formula; space group; case; functional; remark; result; lab value
EuPtGe3; I4mm; shear strain of +0.75% between the [100] and [001] directions; DFT (PBEsol); -; "DOS within ~0.2 eV of EF 0.787 states/eV per atom; spin polarisation near the Fermi level 59.07 %; maximum local spin moment 6.517 Bohr magnetons; strain-induced change in total energy 0.132 meV/atom; shear stress σs 0.279 GPa"; -
CeAuOS; Cmme; -; PBEsol+SOC; doubtful: the run may have ended in a false, metastable or unconverged electronic or spin state; "DOS within ~0.2 eV of EF 1.690 states/eV per atom; maximum local spin moment 0.675 Bohr magnetons; maximum on-site orbital magnetic moment (absolute value) 0.702 Bohr magnetons"; -
NiAs-type niobium monosulfide; -; uniaxial strain ε = -1.5% along [1-100]; DFT (PBEsol); -; "DOS within ~0.2 eV of EF 0.653 states/eV per atom; ⟨vF⟩ 5.258 10⁵ m/s; strain-induced change in total energy 1.769 meV/atom; axial stress under uniaxial loading (tensile positive) -2.676 GPa"; -
nickel monoaluminide; P2_13; -; DFT (PBEsol); -; "DOS within ~0.2 eV of EF 0.355 states/eV per atom; energy relative to the CsCl-type phase 31.98 meV/atom"; -
TiV2W; Immm; -; HSE06 hybrid DFT; -; "DOS within ~0.2 eV of EF 0.958 states/eV per atom; ⟨vF⟩ 3.957 10⁵ m/s"; -
AlB3As4; R3m; uniaxial strain ε = +2% along [1-100]; DFT (PBEsol); -; "DOS within ~0.2 eV of EF 0.066 states/eV per atom; strain-induced change in total energy 3.487 meV/atom; axial stress under uniaxial loading (tensile positive) 3.715 GPa"; -
La2Pd2Cu; C2/m; on the lattice of La2Au2Cu; r2SCAN+SOC; -; DOS within ~0.2 eV of EF 0.676 states/eV per atom; -
NbTi2S2Se4; P3m1; -; r2SCAN+D3(BJ); -; DOS within ~0.2 eV of EF 0.398 states/eV per atom; -
CaNiAl4Ge2; R-3m; in the unit cell of CaAuAl4Ge2; r2SCAN meta-GGA; -; DOS within ~0.2 eV of EF 0.378 states/eV per atom; -
CaMgSb; I4/mmm; uniaxial strain ε = -3% along [001]; DFT (PBEsol); -; "DOS within ~0.2 eV of EF 0.261 states/eV per atom; strain-induced change in total energy 7.460 meV/atom; axial stress under uniaxial loading (tensile positive) -3.086 GPa"; -
AuAgIn2; P3m1; -; DFT (PBEsol); doubtful: the cell's symmetry or starting geometry may have kept it from a lower structure; "DOS within ~0.2 eV of EF 0.390 states/eV per atom; ⟨vF⟩ 8.067 10⁵ m/s"; -
Y2Sc2BiSe3; Cmmm; -; WC; -; DOS within ~0.2 eV of EF 0.505 states/eV per atom; -
Pd3Ag2; P4/mmm; -; DFT (PBEsol); -; DOS within ~0.2 eV of EF 0.826 states/eV per atom; -
UGeSe; I4/mmm; uniaxial strain ε = +1.5% along [001]; PBEsol+SOC; doubtful; "DOS within ~0.2 eV of EF 1.463 states/eV per atom; maximum local spin moment 1.308 Bohr magnetons; maximum on-site orbital magnetic moment (absolute value) 1.822 Bohr magnetons"; unstrained UGeSe (UGeTe type, I4/mmm): ordered moment 0.3 μB (for U)
CrMoIr2; P2/m; -; DFT (PBEsol); -; DOS within ~0.2 eV of EF 0.795 states/eV per atom; -
CsNaMgCdBi2; Pmm2; -; DFT-LDA; -; DOS within ~0.2 eV of EF 0.050 states/eV per atom; -